DFT results

Within r²SCAN+rVV10, Ba6AuP2 [C2/m] is found to have a Fermi-level density of states g(EF) in the presence of SOC of 0.46 per eV per atom.
Within DFT-r2SCAN, ZnRuNi2N [P4/mmm, no. 123] is found to have an imaginary part of the interband dielectric function at 0.5 eV of 18, an imaginary part of the interband dielectric function at 0.75 eV of 18, an imaginary part of the interband dielectric function at 1 eV of 33, an imaginary part of the interband dielectric function at 1.25 eV of 32, an imaginary part of the interband dielectric function at 1.5 eV of 23 and an imaginary part of the interband dielectric function at 2 eV of 17.
Within DFT-r2SCAN, Al3BaGe2 [C2/m, no. 12] is found to have an average Bader charge of Ba of 1.27 e, an average Bader charge of Al of 1.00 e and an average Bader charge of Ge of -2.14 e.
Within DFT-r2SCAN, NpAlLaO6 [P-31c, no. 163] is found to have a μ_0M_s of 0.093 T.